DFT results

Task: estimate the r²SCAN result for CaCd(CO3)2 in R-3.
Answer: density ρ 3.81 g cm⁻³, formation energy ΔE_cp relative to the most competing phases 0 meV/atom and cohesive energy E_c 5.51 eV atom⁻¹

Q: What does r²SCAN+rVV10 give for Rb2InTe2 in P21/c?
A: The density ρ is 4.08 g cm⁻³, the formation energy ΔE_cp relative to the most competing phases is 49 meV/atom and the cohesive energy E_c is 2.81 eV atom⁻¹.

Q: What does r²SCAN give for PrAlGeH in P4/nmm?
A: The density ρ is 5.74 g cm⁻³, the formation energy ΔE_cp relative to the most competing phases is 57 meV/atom and the N(E_F) is 0.29 per eV per atom.

Task: estimate the r²SCAN result for RuAl3 in P42/mnm.
Answer: density ρ 4.38 g cm⁻³, formation energy ΔE_cp relative to the most competing phases 79 meV/atom and cohesive energy E_c 4.79 eV atom⁻¹

Task: estimate the r²SCAN result for breithauptite (NiSb) in P63/mmc.
Answer: density ρ 8.75 g cm⁻³, formation energy ΔE_cp relative to the most competing phases -76 meV/atom, cohesive energy E_c 3.85 eV atom⁻¹ and N(E_F) 0.43 per eV per atom
Experiment gives it a density of 8.23 g/cm³ (hexagonal).

Q: What does r²SCAN+rVV10 give for La4Bi3Te in I4/mmm?
A: The density ρ is 7.62 g cm⁻³, the formation energy ΔE_cp relative to the most competing phases is -1 meV/atom, the cohesive energy E_c is 4.85 eV atom⁻¹ and the N(E_F) is 0.30 per eV per atom.

Task: estimate the r²SCAN result for YHfN in P-6m2.
Answer: density ρ 8.87 g cm⁻³, formation energy ΔE_cp relative to the most competing phases 203 meV/atom, cohesive energy E_c 6.23 eV atom⁻¹ and N(E_F) 0.32 per eV per atom

Q: What does HSE06 give for Ho5Ni2Te2 in Cmcm (NSP calculation)?
A: The density ρ is 8.54 g cm⁻³.

Task: estimate the r²SCAN result for Cs3MnBr5 in I4/mcm.
Answer: density ρ 3.91 g cm⁻³, formation energy ΔE_cp relative to the most competing phases -5 meV/atom and cohesive energy E_c 3.14 eV atom⁻¹
In the lab, it shows a density of 3.95 g/cm³ (Cs3CoCl5 type, X-ray density, X-ray powder diffraction).

Task: estimate the r²SCAN result for ordered Mg0.5Hg0.5SiAs2 in I-4.
Answer: density ρ 5.09 g cm⁻³, formation energy ΔE_cp relative to the most competing phases 17 meV/atom and cohesive energy E_c 3.11 eV atom⁻¹

Q: What does r²SCAN+rVV10 give for LaMg2Bi2 in P-3m1?
A: The density ρ is 6.60 g cm⁻³, the formation energy ΔE_cp relative to the most competing phases is 43 meV/atom, the cohesive energy E_c is 3.23 eV atom⁻¹ and the N(E_F) is 0.50 per eV per atom.

Task: estimate the r²SCAN result for SmCuIn2 in I4/mmm.
Answer: density ρ 8.37 g cm⁻³, formation energy ΔE_cp relative to the most competing phases 21 meV/atom and N(E_F) 0.30 per eV per atom

Q: What does r²SCAN+rVV10 give for tetradymite-type Bi2Te2Se in R-3m?
A: The density ρ is 7.56 g cm⁻³, the formation energy ΔE_cp relative to the most competing phases is -12 meV/atom and the cohesive energy E_c is 2.91 eV atom⁻¹.
As measured, it has a density of 8.08 g/cm³ (kawazulite, calculated from X-ray cell).

Task: estimate the SCAN result for AlSi3C3N in Pm.
Answer: density ρ 3.24 g cm⁻³

Q: What does r²SCAN give for Ca5P8 in C2/m?
A: The density ρ is 2.54 g cm⁻³, the formation energy ΔE_cp relative to the most competing phases is -43 meV/atom and the cohesive energy E_c is 3.97 eV atom⁻¹.

Q: What does r²SCAN give for Pd2InSb in Pmn21 (NSP calculation)?
A: The density ρ is 9.57 g cm⁻³, the cohesive energy E_c is 3.79 eV atom⁻¹ and the N(E_F) is 0.267 per eV per atom.